{"formula": "Ni2CuAl", "sg": "I-4m2, #119", "case": "Co_Ni defect (site 1 of 2), 1 in 16", "xc": "AM05", "remark": "doubtful: it includes the strain energy of another functional's geometry", "substitutional energy [eV]": 0.48}
{"formula": "Ag6Zn6Sn", "sg": "C2/m, #12", "case": "Ga_Zn defect (site 1 of 2), 1 in 12", "xc": "LDA", "remark": "doubtful: it includes the strain energy of another functional's geometry", "substitutional energy [eV]": 0.21}
{"formula": "BiTeO4", "sg": "P1, #1", "case": "Pb_Bi defect (site 3 of 3), 1 in 8", "xc": "r²SCAN+rVV10", "substitutional energy [eV]": 1.37}
{"formula": "SrCaPb", "sg": "Pnma, #62", "case": "Ga_Pb defect, 1 in 8", "xc": "GGA-PBEsol", "substitutional energy [eV]": 1.16}
{"formula": "zincblende AlSb", "case": "vanadium substituting for Al, 1 in 16", "xc": "PET-OMat-S (machine-learned potential)", "substitutional energy [eV]": 1.71}
{"formula": "L12 TiPt3", "case": "Ir_Ti defect, 1 in 8", "xc": "PET-OMat-S (machine-learned potential)", "substitutional energy [eV]": 4.10}
{"formula": "RbF2", "sg": "I4/mmm", "case": "O substituting for F, 1 in 16", "xc": "GGA-PBEsol", "substitutional energy [eV]": 1.54}
{"formula": "Sr4BiTe3", "sg": "Pm-3m, #221", "case": "I_Te defect, 1 in 12", "xc": "PET-MAD-S 1.6 (machine-learned potential)", "substitutional energy [eV]": -0.82}
{"formula": "K8Na3Tl13", "sg": "R-3m, #166", "case": "Ba_K defect (12-fold site), 1 in 8", "xc": "LDA", "remark": "doubtful: it includes the strain energy of another functional's geometry", "substitutional energy [eV]": -0.54}
{"formula": "K2AcBiSe4", "sg": "P2/m, #10", "case": "Sr_Ac defect, 1 in 4", "xc": "PET-OMat-S (machine-learned potential)", "substitutional energy [eV]": 1.34}
{"formula": "In2Si2O7", "sg": "C2/m", "case": "Fe substituting for Si, 1 in 8", "xc": "r²SCAN+rVV10", "substitutional energy [eV]": 6.31}
{"formula": "orthorhombic ZnGeN2", "sg": "Pna21", "case": "Ag substituting for Zn, 1 in 8", "xc": "GGA-PBEsol", "substitutional energy [eV]": 3.55}
{"formula": "D03 Mn3Si", "case": "Pd_Si defect, 1 in 8", "xc": "r²SCAN", "remark": "doubtful: the cells may differ in a second way, such as a distortion that only some of them made, so their differences needn't come from the stated change", "substitutional energy [eV]": 2.65}
{"formula": "MgHgS2", "sg": "I-42d, #122", "case": "Br_S defect, 1 in 16", "xc": "r²SCAN", "substitutional energy [eV]": 0.59}
{"formula": "Ca2Ni4PAs3", "sg": "P-4m2, #115", "case": "Se_P defect, 1 in 4", "xc": "r²SCAN+SOC", "remark": "doubtful: it includes the strain energy of another functional's geometry", "substitutional energy [eV]": 0.30}
{"formula": "Y3RuO7", "sg": "C222_1, #20", "case": "Lu_Y defect (6-fold site), 1 in 12", "xc": "GGA-PBEsol", "remark": "not the ground state", "substitutional energy [eV]": 0.35}
{"formula": "Cr2Hf2C3", "sg": "P-1, #2", "case": "Co_Cr defect, 1 in 10", "xc": "GGA-PBEsol", "substitutional energy [eV]": 0.70}
{"formula": "A15 Nb3Pt", "sg": "Pm-3n, #223", "case": "Cr_Pt defect, 1 in 8", "xc": "r²SCAN+rVV10", "substitutional energy [eV]": 1.72}
{"formula": "K2NiF4-type Ba2ZrO4", "case": "Pd_Zr defect, 1 in 5", "xc": "r²SCAN", "substitutional energy [eV]": 9.27}
{"formula": "LiBiF4", "sg": "I4_1/a, #88", "case": "Cl_F defect, 1 in 16", "xc": "r²SCAN+D4", "substitutional energy [eV]": 2.45}
{"formula": "Ga4SnSb2Te", "sg": "I-42m, #121", "case": "Bi_Te defect, 1 in 4", "xc": "HSE", "substitutional energy [eV]": 1.15}
{"formula": "KRhO2", "sg": "R-3m, #166", "case": "Co_Rh defect, 1 in 7", "xc": "LAK", "remark": "doubtful: it includes the strain energy of another functional's geometry", "substitutional energy [eV]": -0.28}
{"formula": "Ga2S2Te", "sg": "I4_1md, #109", "case": "Sb_Te defect, 1 in 8", "xc": "MACE-MPA-0 (machine-learned potential)", "substitutional energy [eV]": 1.24}
{"formula": "La2NiAl4Ge2", "sg": "I4/mmm", "case": "Sr substituting for La, 1 in 8", "xc": "GGA-PBEsol", "remark": "doubtful: it relaxed to a cell whose proportions differ from the given one's by over 8%", "substitutional energy [eV]": 0.69}
{"formula": "Hf2RuSi2", "sg": "C2/m, #12", "case": "Mn_Ru defect, 1 in 6", "xc": "AM05", "remark": "doubtful: it includes the strain energy of another functional's geometry", "substitutional energy [eV]": 0.52}
{"formula": "TaSe3", "sg": "P2_1/m, #11", "case": "Y_Ta defect (site 2 of 2), 1 in 8", "xc": "rVV10", "substitutional energy [eV]": -1.24}
{"formula": "Rb2SeBr4", "sg": "I4/mmm, #139", "case": "S_Br defect, 1 in 16", "xc": "r²SCAN", "substitutional energy [eV]": 1.30}
{"formula": "Zr3SSe3Te2", "sg": "P3m1, #156", "case": "Sc_Zr defect (site 3 of 3), 1 in 12", "xc": "r²SCAN+D3(BJ)", "substitutional energy [eV]": -0.13}
{"formula": "TiVAl2", "sg": "P4/mmm, #123", "case": "Hf_Ti defect, 1 in 9", "xc": "MACE-MPA-0 (machine-learned potential)", "substitutional energy [eV]": 0.27}
{"formula": "Hf4AlGe7", "sg": "C2, #5", "case": "Si_Al defect, 1 in 4", "xc": "r²SCAN", "substitutional energy [eV]": 0.22}
{"formula": "Ga3Al3P4As2", "sg": "P-4m2, #115", "case": "In_Ga defect (next to 4 As), 1 in 12", "xc": "BEEF-vdW", "remark": "doubtful: it includes the strain energy of another functional's geometry", "substitutional energy [eV]": 0.54}
{"formula": "Cs4Fe2O5", "sg": "C2/c, #15", "case": "Mg_Fe defect, 1 in 8", "xc": "r²SCAN", "remark": "not the ground state", "substitutional energy [eV]": -1.30}